First-principles data

Formula, System, Theory, Remark, Result
CHC adsorbed on Ru/Si-terminated CsCl-type RuSi(110), -, rev-vdW-DF2, -, nearest surface Si distance from adsorbate C 1.80 Å; nearest surface Ru distance from adsorbate C 2.20 Å; length of the C–C bond in the adsorbed state 1.32 Å; internal C-H bond length of the adsorbate 1.09 Å
H at an interstitial site in amorphous Ga-Zn oxide (Ga:Zn = 5:1 at. ratio), mean over 3 sites with 2 Ga + 1 Zn around the hydroxyl's O, HSE, a learned potential made the glass; not checked against measurements, "E_a,min (single proton hop to another O, q = +1) 0.69 eV"